Computed values

At the r2SCAN-D4//ωB97X-D3(BJ) level, the gas-phase oxidative addition Ir(acac)(CO) + SiH2Cl2 → Ir(SiH2Cl)(acac)Cl(CO) (acac: acetylacetonate) (remark: the same calculation in ωB97M-V missed its lab check on transition metals' reaction enthalpies) shows a H(products) − H(reactants) at 298 K of -199.9 kJ mol⁻¹. At the rev-vdW-DF2//r2SCAN+rVV10 level, the reaction N-H* + Ru(dmpd)2 → N-Ru(dmpd)* + Hdmpd (Ru(dmpd)2 = bis(2,4-dimethylpentadienyl)ruthenium) on β-Si$_{3}$N$_{4}$(0001) with surface group densities of 6.0 nm⁻² (OH) and 6.0 nm⁻² (NH) (1.50 nm² supercell) (remark: r2SCAN+rVV10 missed its lab check on barriers; a higher saddle may lie on the way; the slab has a lower form) shows an activation barrier relative to the adsorbed state of 2.27 eV and an E$_{TS}$ − E(separated reactants) of 1.51 eV. According to r2SCAN, interstitial O (O$_\text{i}$) diffusion in W [Im-3m, no. 229] (remark: this method missed its lab check on diffusivities) has a migration energy for three-dimensional diffusion excluding zero-point energy of 0.15 eV and a 3D migration energy barrier E$_{m}$ with zero-point correction of 0.12 eV. At the PBEsol ΔSCF on r2SCAN+rVV10 geometries level, a C atom (in C3H9Si; bonded to 3 H and Si; one of 3 alike) of the adsorbed product of the step SiMe3(NMe2) → SiMe3* + NMe2* on bare Ru(0001) (coverage 0.99 per nm²) (remark: not checked against measurements; the product may have lower forms) shows a shift in carbon 1s binding energy, after adding the work function of the surface without adsorbate, from that of C bonded to 3 H and one Si in N,N-dimethyltrimethylsilylamine vapour of -1.25 eV. According to optB88-vdW//rev-vdW-DF2, BH* on F-precovered Mo(110), 10.7 F nm⁻² (surface cell area 1.12 nm²) (remark: the same calculation in rev-vdW-DF2 missed its lab check on clean surfaces; the layer rearranges into a higher form than its reference, and a lower one may exist; the layer has a lower arrangement that the search missed) has a formation energy relative to BH$_{3}$(g) and H$_{2}$(g) of -1.25 eV and a change in adsorption energy relative to the clean surface (positive = weaker binding) of 0.26 eV. According to rev-vdW-DF2, CH$_{3}$OH* → CH$_{3}$* + OH* on the Si-terminated (10-11) surface of hexagonal MoSi$_{2}$ (remark: a structure isn't fully relaxed) has a C-O separation at the saddle point for the dissociating bond of 2.23 Å, a ν‡ (magnitude of the imaginary frequency, fixed slab) of 142 cm⁻¹, a Q$_{ads}$^TS (Bader, net) of -0.63 e and a ZPE difference between transition state and initial state of -0.16 eV. At the transition-state theory on r2SCAN+rVV10 level, the etch step HBr(g) → Br (on 1 Al) + H (on 3 Al) (HBr breaking its H-Br bond) on bare Al(111) surface (1.10 nm² surface cell) (remark: not checked against measurements) shows a log10(rate/s⁻¹) per free site, from the gas at 1 Torr and 600 °C of 4.5. At the ωB97M-V//ωB97X-D3(BJ) level, the gas-phase dissociation AlOF2⁺ → AlOF⁺ + F (remark: not checked against measurements) shows a dissociation energy (T = 0 K) of 3.13 eV. According to rev-vdW-DF2//r2SCAN+rVV10, the reaction Al* + 3 F* + Hhfac(g) → Al vacancy + AlF2(hfac)(g) + HF(g) at a top Al atom (originally bonded to 4 F and 2 O) on a-AlOF (reconstructed surface, 1.39 nm² cell) (remark: r2SCAN+rVV10 missed its lab check on which materials etch; one site of one small amorphous model) has an overall reaction energy per atom removed of 3.87 eV. At the RPBE-D3//r2SCAN+rVV10 level, atomic F adsorbed on α-cristobalite SiO2(101) with 4.9 Si-CH3 per nm² (coverage 0.61 per nm², reacted: on 1 Si, CH3 came loose from the slab, and in the surface 1 Si-C bond opened) (remark: not checked against measurements; other products may be lower) shows an E$_{ads}$ for reactive adsorption from the gas phase (negative if exothermic) of -2.96 eV. According to B2GP-PLYP-D3(BJ)//ωB97X-D3(BJ), gaseous ZrBr3 (name: zirconium tribromide) has a vertical ionisation energy (VIE) of 7.77 eV. At the r2SCAN level, an H atom (neighbours Zn at 1.81 Å (which has 4 O), In at 2.05 Å (5 O); nearest O at 2.29 and 2.46 Å) with the most spin in its sphere at interstitial H (charge 0; as H on metal; nearest metals Zn at 1.8 Å, In at 2.0 Å, Zn at 2.8 Å, Zn at 2.9 Å and Zn at 3.0 Å) in amorphous In-Zn oxide (In:Zn = 1:5) (remark: a learned potential made the glass; the structure isn't a minimum in HSE06; this form is never the stable one in HSE06) shows a l = 0 component of the spin population in the atom's PAW augmentation sphere of 0.218 electrons. According to ωB97M-V/SMD//B3LYP-D4 with no outer waters, [Ta(C$_{5}$H$_{7}$O$_{2}$)(OH)$_{4}$]⁰(aq) (octahedral, singlet, ligand bound by 2 carbonyl O; ligand, in any protonation state: acetylacetonate) has a Ta IAO atomic charge of 1.98 e, an intrinsic atomic orbital charge on the acetylacetonate ligand of -0.37 e, an average OH ligand charge (IAO) of -0.40 e and an IAO charge on the most positive H of 0.418 e. According to DD-PBE0, a-InGaZnO (In:Ga:Zn = 10:1:1) with one O atom replaced by F (at the oxygen site with four indium nearest neighbours at 2.15, 2.15, 2.21 and 2.21 Å prior to defect formation) (remark: a learned potential made the glass; not checked against measurements; one site in one model) has a reaction energy ΔE for V_O (charge 0) + ½F$_{2}$ → filled site (charge +1) with E$_{F}$ at the conduction band minimum (negative if favourable) of -4.28 eV and a reaction energy ΔE for V_O (charge +2) + ½F$_{2}$ → filled site (charge +1) with E$_{F}$ at the conduction band minimum (negative if favourable) of -5.18 eV. At the r2SCAN level, antipolar orthorhombic Pbca ZrO$_{2}$ with an aluminum cation fraction of 6.25% and a compensating oxygen-vacancy concentration of 1.56% of O sites (epitaxially strained to the (001) plane of the polar phase at -2% biaxial strain, in its own lowest-energy orientation, single Zr$_{30}$Al$_{2}$O$_{63}$ SQS) (remark: not checked against measurements) shows an energy relative to the polar orthorhombic Pca2_1 film of -10.5 meV per formula unit. According to r2SCAN, polar orthorhombic (Pca21) Hf$_{0.5}$Zr$_{0.5}$O$_{2}$ with Bi on 12.5% of the cation sites and compensating vacancies on 3.12% of the O sites (fully relaxed at zero stress, one Hf$_{14}$Zr$_{14}$Bi$_{4}$O$_{62}$ special quasirandom structure, uniform switching path that exchanges the polar and spacer layers) (remark: not checked against measurements) has a ferroelectric switching barrier of 32.7 meV per formula unit, a ΔE between final and initial polarization states, E$_{final}$ − E$_{initial}$, with dopants kept on their original sites of 23.8 meV per formula unit and a spontaneous polarisation along c, taken as half the switched charge of 37.1 μC cm⁻². According to PBE0-D3(BJ)/SMD//B3LYP-D4, In–N bond cleavage by aqueous H$_{3}$PO$_{4}$ in [In(OH)$_{3}$–NH$_{2}$]⁻ (a cluster model of InN in alkaline solution) (3 additional explicit water molecules, 1 M etchant, pathway in which the metal first binds the incoming group) (remark: this method missed its lab check; the change with temperature is unreliable; the metal has fewer neighbors than in many solids, so may react far more easily than its film; the metal may hold too few waters; ωB97M-V's barriers on metals are below measured ones) has a log10 k (Eyring, per bond, k in s⁻¹, 80 °C, 1 M etchant) of 5.7 and a log10 k (Eyring, per bond, k in s⁻¹, 160 °C, 1 M etchant) of 7.1. At the ωB97M-V//PBE0-D3(BJ) level, the gas-phase reaction AlMe2(NiPr2) → AlMe2 + NiPr2 (remark: not checked against measurements) shows a bond-breaking enthalpy at 298 K of 396.9 kJ mol⁻¹, a free energy change ΔG for the reaction at 298 K, 1 bar of 339 kJ mol⁻¹, a free energy change ΔG for the reaction at 500 K, 1 bar of 299 kJ mol⁻¹ and a free energy change ΔG for the reaction at 700 K, 1 bar of 261 kJ mol⁻¹. According to LAK on r2SCAN geometries, an O atom (bonded to 1 In, 1 Ga and 1 Zn at 1.82 to 2.03 Å) in amorphous InGaZnO$_{4}$ generated with a cooling rate of 3 K/ps (quenched structure 2, no defects) (remark: such values missed their lab check; a learned potential made the glass) has a nuclear quadrupole coupling constant C_Q of ¹⁷O of 4.96 MHz. At the r2SCAN level, the 24 Ga atoms in amorphous InGaZnO_x (In/Ga/Zn molar ratio 3/2/1) (quenched structure 2, no defects) (remark: not checked against measurements; a learned potential made the glass) shows a standard deviation of the initial-state Ga 1s core-level shift across atoms of 0.33 eV, a min. Ga 1s ΔE$_{B}$ (initial state, vs. mean) of -0.66 eV and a ΔBE_max(Ga 1s) (initial-state approximation, referenced to the site average) of 0.77 eV. At the r2SCAN on r2SCAN+rVV10 geometries level, a surface Al atom (bonded to 3 O, and to I of the adsorbate; 0.8 Å above the adsorbate-free surface's top heavy atom; one of 3 alike) beside reacted SiI4 (split into I3Si (on Al and O) and I (on Al)) on bare, unpassivated (0001) surface of the α polymorph of Al$_{2}$O$_{3}$ (at a coverage of 0.73/nm²) (remark: other products may be lower) shows a ground-state Bader charge of Al of 2.42 e, a QTAIM charge of Al in the presence of the core hole, including the hole's charge of 2.56 e and a difference between the highest and lowest initial-state Al 2p3/2 shifts of like atoms of 0.40 eV. According to HSE06, missing oxygen atom in amorphous In-Ga-Zn oxide with In, Ga and Zn in the atomic ratio 3:1:1 (mean of 3 O sites, each with 2 In + 1 Ga nearest neighbours) (remark: a learned potential made the glass; not checked against measurements) has a smallest single-jump barrier for the vacancy to move, charge +2 of 0.35 eV. According to optB88-vdW//r2SCAN+rVV10, the reaction butanal → butanal* (bound by its C and its O) on amorphous HfO2 with 6.7 OH per nm² (1.19 nm² cell) (remark: r2SCAN+rVV10 missed its lab check on barriers; one patch of a glass that a learned potential made) has an activation barrier relative to the adsorbed state of 0.43 eV and an E$_{TS}$ − E(separated reactants) of -0.81 eV. According to r2SCAN, a Zn atom (bonded to 4 O; to 5 O without the defect; 2.58 Å from the defect) at an O vacancy holding one H (charge +1; as H on metal; the missing O was bonded to 2 Ga and 2 Zn; nearest metals Ga at 1.8 Å, Zn at 2.1 Å, Ga at 2.4 Å, Zn at 2.6 Å and Ga at 3.4 Å) in gallium zinc oxide (amorphous, 2 Ga per 1 Zn) (remark: not checked against measurements; a learned potential made the glass; without the cell's charged background, about 0.2 eV higher per unit of positive charge; with the core hole its sign may differ) has an initial-state Zn 1s core-level binding energy shift relative to the Zn average in the defect-free film of -0.56 eV and an initial-state contribution to the Zn 1s binding energy shift, referenced to the same atom with no defect present of -0.13 eV.